Computed values

- HfZrS2TeSe, sheet: HSEsol (remark: doubtful: the step to a band edge, which was taken from another method's bands, may not hold here) workfunction 5.4 eV
- tetragonal LiCoAs (001) surface [#129], 12.3 Å thick film: r²SCAN workfunction 2.9 eV
- tetragonal ZrS (001) surface [#129], 21.4 Å thick film: LDA workfunction 3.6 eV
- orthorhombic InSb (100) surface [#44], 16.8 Å thick film: GGA-PBEsol workfunction 4.2 eV; vs experiment: InSb (F-43m): work function 4.62 eV
- NiCu2, slab cut parallel to the (111) plane, about 13 Å thick, with platinum in place of the outermost copper: RPBE workfunction 5.1 eV
- monoclinic Fe2Co2Ni (001) surface [#12], 5.5 Å thick film: vdW-DF-C09 workfunction 4.0 eV
- NiPtGeSi [Pmn21], (100) surface, 5.3 Å film: GGA-PBE workfunction 4.7 eV
- tetragonal LaNi2P2 (100) surface [#139], 4.0 Å thick film: r²SCAN workfunction 3.4 eV